We ran HSE06 on ordered Ta$_{0.5}$Nb$_{0.5}$Mo (No. 216) (remark: doubtful: it includes the strain energy of another functional's geometry) and found that its energy relative to the P4/mmm structure is 82.16 meV/atom.
We ran PBEsol on CaAl2O4 (Cmcm) and found that its lowest optical phonon at the zone centre (negative if imaginary) is 122.3 cm⁻¹, its mean electronic relative permittivity is 3.630 and its long-wavelength refractive index (mean over directions) is 1.905. Measurements on CaAl2O4 (P21/c) find a refractive index of 1.643 (at 589 nm, single value).
When Ti$_{2}$V$_{2}$N$_{3}$ (No. 12) is calculated with SOGGA, the theoretical band gap is 0.00 eV.
We ran PBEsol on ordered LiNaSe$_{0.5}$Te$_{0.5}$ (No. 99) (remark: doubtful: two programs disagree under PBEsol) and found that its birefringence (extraordinary less ordinary index) is -0.125.
We ran AM05+SOC on antiperovskite Ca$_{3}$SnO (No. 221) (uniaxially strained by -4.5% along [111]) (remark: without LO-TO splitting) and found that its top optical phonon is 317 cm-1.
When HfSnO$_{4}$ (No. 12) is calculated with r2SCAN, the theoretical smallest direct gap is 3.135 eV.
We ran PBEsol on K2SeI4 (I4/mmm) and found that its static permittivity is 8.7.
When ordered Mg$_{0.5}$Cd$_{0.25}$Zn$_{0.25}$Te (No. 156) is calculated with PBEsol, the mean electron mass is 0.11 m_e.
When Ba$_{2}$YLuO$_{5}$ (No. 1) is calculated with r2SCAN, the volume is 18.2 Å³/atom.
When Co10TiAl (Imm2) is calculated with LDA (remark: doubtful: it includes the strain energy of another functional's geometry), the energy of mixing from Co5Al and Co5Ti in the P-62m structure is 20.43 meV/atom.
When InSbS$_{3}$ (No. 12) is calculated with LDA, the hole mass (harmonic mean over directions) is 0.765 m_e.
When Sc$_{3}$Al (No. 221) is calculated with PBEsol, the density of states within about 0.2 eV of the Fermi level is 1.389 states/eV per atom, the mean Fermi velocity is 2.324 10⁵ m/s, the Drude plasma energy (mean over directions) is 3.697 eV and the resistivity times mean free path, ρλ (mean over directions) is 11.22 10⁻¹⁶ Ω m².
When ordered Cd$_{0.25}$Zn$_{0.75}$S$_{0.75}$Te$_{0.25}$ (No. 156) is calculated with PET-OMAD-S+D3(BJ) (machine-learned potential), the volume is 21.6 Å³/atom.
We ran r2SCAN on LiSnF$_{3}$ (No. 160) (remark: doubtful: two programs disagree under PBEsol) and found that its lattice constant a is 5.666 Å, its lattice constant c is 7.064 Å and its mean distance from the Sn site to its 3 nearest neighbours is 2.151 Å.
When TiTaNb$_{2}$ (No. 225) is calculated with r2SCAN, the energy of formation is 0.04 eV/atom.
When GaAl$_{2}$BAs$_{4}$ (No. 156) is calculated with r2SCAN, the volume is 20.6 Å³/atom.